Simulation summary

r2SCAN+rVV10 run on K2PtICl3 (Amm2) finished: E_f = -1.46 eV/atom